First-principles data

According to r2SCAN meta-GGA, V_Ga near the SiO₂/Al₀.₂₅Ga₀.₇₅N interface on the polar faces of Al₀.₂₅Ga₀.₇₅N (3.9-Å depth in Al₀.₂₅Ga₀.₇₅N relative to interface 2, (0001̄) (N-polar) Al₀.₂₅Ga₀.₇₅N face adjoining SiO₂, bonded to 4 N atoms) (remark: one site in one model; a metastable level in HSE06; the defect moves or rebonds away from this site; a broken-symmetry spin state; the same calculation in HSE06 missed its lab check) has an energy of the +2/+1 transition level relative to the valence-band edge of Al₀.₂₅Ga₀.₇₅N of 0.98 eV.
At the HSE06 hybrid DFT level, Mg replacing Ga near the interface between an Al₂O₃ overlayer and Al₀.₂₅Ga₀.₇₅N(0001) (in the Al₀.₂₅Ga₀.₇₅N, 3.5 Å away from interface 1 with Al₂O₃, gallium face (0001)) (remark: one site in one model; involves a charge at which the stack's own anions bond to each other; this method missed its lab check) shows an energy of the +1/0 transition level relative to the valence-band edge of Al₀.₂₅Ga₀.₇₅N of 0.25 eV.